Computed values

We ran DFT (r2SCAN) on IrTeO6 in R-3, no. 148 and found that its mass density is 7.65 g/cm3, its formation energy ΔEcp relative to the most competing phases is 133 meV atom⁻¹, its cohesive energy per atom is 4.00 eV per atom and its D(EF) is 0.08 per eV per atom.